Formula	Symmetry	Case	Functional	Result
ScAu$_{2}$Zn$_{2}$	I4/mmm, No. 139	-	r2SCAN	principal component of the electric field gradient at the gold site -28.5 ×10²¹ V/m²; Au-site field-gradient asymmetry parameter 0.00
FeIr$_{4}$CuGa$_{2}$	P4/mmm, No. 123	-	r2SCAN	principal component of the electric field gradient at the iridium site 2.59 ×10²¹ V/m²; Ir-site field-gradient asymmetry parameter 0.39; absolute value of eQV_zz/h at the iridium nucleus 51.2 MHz; frequency of the uppermost Ir NQR line 26.2 MHz
CuCoPtS$_{4}$	Imma, No. 74	free carriers (electrons)	HSE06 with spin–orbit coupling	Seebeck coefficient at room temperature and a carrier concentration of 1e+18 cm⁻³ -518 μV K⁻¹; Seebeck coefficient at room temperature and a carrier concentration of 1e+19 cm⁻³ -323 μV K⁻¹; Seebeck coefficient at room temperature and a carrier concentration of 1e+20 cm⁻³ -151 μV K⁻¹; Seebeck coefficient at room temperature and a carrier concentration of 1e+21 cm⁻³ -51 μV K⁻¹
monoclinic USc2Cs2Te6	#12	-	r2SCAN+rVV10 shifted to the HSE06 gap	static refractive index n(0) 2.49; high-frequency dielectric constant 6.23; n at 589 nm 2.74; optical anisotropy Δn in the long-wavelength limit 0.274; Δn at 589 nm 0.483; lowest photon energy with direct absorption coefficient α$_{dir}$ ≥ 1 μm⁻¹ 1.90 eV
La$_{3}$MnAl$_{3}$Ge$_{2}$	P$\bar{6}$2m, No. 189	-	r2SCAN with spin–orbit coupling	La orbital magnetic moment (spin quantization axis along c) -0.006 Bohr magnetons; Mn orbital magnetic moment (spin quantization axis along c) -0.011 Bohr magnetons; orbital magnetic moment of manganese with spins along the a axis 0.004 Bohr magnetons
Ca$_{2}$MnO$_{3}$	I4/mmm, No. 139	-	r2SCAN with spin–orbit coupling	orbital magnetic moment of manganese with spins along the a axis 0.003 Bohr magnetons; local orbital moment on Mn with [0 0.08 1] as the spin quantisation axis 0.003 Bohr magnetons
CaNiN	P4$_{2}$/mmc, No. 131	-	r2SCAN	modulus of elasticity in shear 58.6 GPa; Young's modulus 150 GPa; Poisson ratio 0.28; volumetric mass density 4.26 g/cm^3; K 109 GPa; A^U 1.4
Rh$_{2}$Ir	I4/mmm, No. 139	-	r2SCAN	principal component of the electric field gradient at the iridium site 1.31 ×10²¹ V/m²; Ir-site field-gradient asymmetry parameter 0.00; absolute value of eQV_zz/h at the iridium nucleus 25.8 MHz; frequency of the uppermost Ir NQR line 12.9 MHz
K$_{3}$Ce$_{3}$MgS$_{8}$	R$\bar{3}$m, No. 166	-	HSE06	maximum magnitude of the atomic-sphere moment μ(Ce) 0.98 Bohr magnetons
Gd$_{x}$Y$_{1-x}$TaO$_{4}$ (x = 0.375)	C2/c, No. 15	random substitutional alloy	r2SCAN	net magnetic spin moment μ$_{spin}$ 0.00 Bohr magnetons per atom
melt-quenched amorphous Se-Sb-S (11 at.% Sb and 7 at.% S, balance Se)	-	-	r2SCAN with HSE06's shift	calculated optical band gap (Tauc) 1.539 eV; refractive index n at λ = 1550 nm 2.688
Ti$_{3}$Rh$_{2}$Au	P4/mmm, No. 123	-	r2SCAN	principal component of the electric field gradient at the gold site -4.86 ×10²¹ V/m²; Au-site field-gradient asymmetry parameter 0.00; absolute value of eQV_zz/h at the gold nucleus 64.2 MHz; frequency of the uppermost Au NQR line 32.1 MHz
Ba$_{3}$AgPdO$_{6}$	R$\bar{3}$c, No. 167	-	HSE06	calculated band gap 0.65 eV
Ba$_{8}$Ag$_{2}$Au	C2/m, No. 12	197Au Mössbauer spectrum	r2SCAN	quadrupole splitting ΔE$_{Q}$ of Au -1.40 mm/s; principal component of the electric field gradient at the gold site -11.7 ×10²¹ V/m²; Au-site field-gradient asymmetry parameter 0.89
Ti$_{3}$P$_{2}$S$_{8}$	P$\bar{3}$m1, No. 164	-	HSE06	calculated band gap 0.55 eV
Ba$_{5}$Ta$_{2}$O$_{9}$(O$_{2}$)	C2/c, No. 15	free carriers (electrons)	HSE06 with spin–orbit coupling	Seebeck coefficient at 600 K and a carrier concentration of 1e+18 cm⁻³ -657 μV K⁻¹; Seebeck coefficient at 600 K and a carrier concentration of 1e+19 cm⁻³ -458 μV K⁻¹; Seebeck coefficient at 600 K and a carrier concentration of 1e+20 cm⁻³ -262 μV K⁻¹; Seebeck coefficient at 600 K and a carrier concentration of 1e+21 cm⁻³ -93 μV K⁻¹